Zn3InAlN4 in Pc was studied in r2SCAN meta-GGA, where its atomic volume equals 12 Å3/atom.